According to DFT (PBEsol), ordered In<sub>0.75</sub>Ga<sub>0.25</sub>P<sub>0.75</sub>As<sub>0.25</sub> (space group Pmm2) (ε<sub>biax</sub> = -2.4% in the (001) plane) has a unit-cell edge length a of 4.006 Å, a b lattice parameter of 8.042 Å, a unit cell dimension c of 5.956 Å, a ρ of 5.037 g/cm³, a mean distance to the closest neighbouring atom of 2.454 Å and a minimum first-shell coordination distance d<sub>min</sub> of In of 2.522 Å.